We ran DFT-HSE06 on a (100) slab of Sr2ScO3F in P4/nmm (6.0 Å film) and found that its surface energy is 0.86 J/m2.

When the (100) surface of V2WSi2 in P4/mbm (19.3 Å film) is calculated with N12 (remark: doubtful: it includes the strain energy of another functional's geometry), the surface energy is 2.87 J/m2.

When the (100) surface of Nb3Ge2 in P4/mbm (13.6 Å film) is calculated with HSE03 (remark: doubtful: it includes the strain energy of another functional's geometry), the surface energy is 2.28 J/m2.

We ran EAM (force field) on a (010) slab of Ti2Pt3 in Cmcm (9.5 Å film) and found that its surface energy is 1.84 J/m2.

We ran DFT-HSE06 on the (10-10) surface of YIrBi in P-62m (19.7 Å film) (remark: doubtful: it includes the strain energy of another functional's geometry) and found that its surface energy is 1.06 J/m2.

When the (110) surface of Cu4As in I4/m (12.3 Å film) is calculated with r2SCAN+D3(BJ) (remark: doubtful: it includes the strain energy of another functional's geometry), the surface energy is 1.91 J/m2.

We ran WC on a (100) slab of TiPtNiZn in I-4m2 (3.8 Å film) (remark: doubtful: it includes the strain energy of another functional's geometry) and found that its surface energy is 2.31 J/m2.

When a (010) slab of ScNiP in Pnma (5.6 Å film) is calculated with DFT-r2SCAN, the surface energy is 2.06 J/m2.

When the (110) surface of FeRhAl2 in P4/mmm (6.2 Å film) is calculated with MACE-MPA-0 (machine-learned potential), the surface energy is 1.94 J/m2.

We ran DFT-r2SCAN on a (11-20) slab of SrCa2N2 in P-3m1 (9.8 Å film) and found that its surface energy is 1.13 J/m2.

When the (001) surface of Ti2RhSi2 in C2/m (7.9 Å film) is calculated with PET-OMat-S (machine-learned potential), the surface energy is 2.03 J/m2.

We ran DFT-r2SCAN on a (110) slab of La2AgP2O in C2/m (4.0 Å film) and found that its surface energy is 0.83 J/m2.

We ran DFT-HSE06 on a (001) slab of ErCrO4 in I41/a (5.6 Å film) (remark: doubtful: it includes the strain energy of another functional's geometry) and found that its surface energy is 0.53 J/m2.

We ran BEEF-vdW on a (100) slab of MgHf2In3 in Cmmm (8.3 Å film) (remark: doubtful: it includes the strain energy of another functional's geometry) and found that its surface energy is 1.37 J/m2.

We ran HSE03 on the (100) surface of Mn3B4 in Immm (7.3 Å film) (remark: doubtful: it includes the strain energy of another functional's geometry) and found that its surface energy is 2.72 J/m2.

We ran DFT-PBEsol on a (100) slab of TaNbN2 in Imm2 (7.2 Å film) and found that its surface energy is 3.61 J/m2.